DFT results

Calculations on alpha-tin monoxide with r2SCAN (remark: doubtful: so small a gap may close between the k-points) yield a theoretical E_gap of 0.0 eV. In experiments on SnO (P4/nmm), the band gap is 0.7 eV (indirect, optical absorption).
With PBEsol, we obtain for Al2CoCu [P-6m2, no. 187] an electronic DOS in a window of about ±0.2 eV centered on the Fermi energy of 0.493 states/eV per atom, a spin polarization near the Fermi level of -8.56 % and a maximum site-projected spin moment of 0.755 Bohr magnetons.
Calculations on FeNi2Pt [Pmmm, no. 47] with LAK (remark: not the ground state) yield an electronic DOS in a window of about ±0.4 eV centered on the Fermi energy of 0.966 states/eV per atom and a maximum site-projected spin moment of 3.312 Bohr magnetons.
With PBE, we obtain for Mg2CdZn5Se8 [R3m] (-3% biaxial strain in the (0001) plane, other dimensions held) a theoretical E_gap of 1.0 eV.
Calculations on AlBN2 [P-4m2] (-2.4% biaxial strain in the (001) plane) with LDA (remark: without LO-TO splitting) yield a maximum zone-center phonon frequency (no LO-TO splitting) of 986 1/cm.
Calculations on HfO4W [P-4m2, no. 115] (using the HfZrO4 cell parameters) with PBE yield a mean nearest-neighbour distance of 2.062 angstrom and an average distance from the W site to its 4 nearest neighbors of 2.046 angstrom.
Calculations on a two-dimensional crystal of gallium selenide (strained -1% along both in-plane axes) with r2SCAN yield an E_strain of 2.004 meV atom⁻¹ and an avg. in-plane σ2D (tension > 0) of -0.984 N/m.
With PBEsol, we obtain for HfZrO4 [P21] (-1.2% biaxial strain in the (001) plane) a longest center-to-vertex distance in the Hf coordination polyhedron of 2.214 angstrom and a relative change in the (001) interplanar spacing of 0.860 %.
With SevenNet-l3i5 (machine-learned potential), we obtain for Cu2InAlSe4 [P-3m1] (remark: without LO-TO splitting) a maximum zone-center phonon frequency (no LO-TO splitting) of 325 1/cm.
Calculations on a two-dimensional crystal of Hf2S8SnTi (uniaxial ΔL/L0 = +0.5% along the in-plane direction orthogonal to a shortest lattice vector) with HSEsol yield a theoretical E_gap of 1.4 eV.
Calculations on Al4Cu2NiPt [Pmmm, no. 47] (biaxial ε∥ = +2%, (001) plane) with PBE yield an electronic DOS in a window of about ±0.2 eV centered on the Fermi energy of 0.242 states/eV per atom, an E_strain of 3.632 meV atom⁻¹ and an average of the two in-plane principal stresses (tension taken as positive) of 2.399 GPa.
Calculations on InLi [R-3m, no. 166] with r2SCAN yield a calculated density of 4.749 g/cm3, a mean nearest-neighbour distance of 3.033 angstrom, a unit-cell edge length a of 3.195 angstrom, a lattice parameter c of 14.45 angstrom and a shortest distance between indium and a neighbouring atom of 3.033 angstrom. In experiments on InLi (Fd-3m), the density is 5.158 g/cm³ (single crystal, 293 K).